DFT results

According to DFT (r2SCAN), Mn2NiPtSb2 in R3m has a ΔH_f of -0.5 eV per atom. According to hybrid DFT (HSE06), TiGe53 in F-43m has a calculated bandgap of 0.9 eV. At the DFT (r2SCAN) level, Ba3Fe2O6 in P21/c shows a ρ of 5.66 g cm⁻³, a decomposition energy ΔE_d (compound minus competing phases) of 12 meV per atom and a cohesive energy of the solid of 5.37 eV per atom. At the DFT (r2SCAN) level, the (0001) surface of InTi3N2 in P63/mmc (slab: large) shows a F adsorption energy (r2SCAN) of -1.85 eV.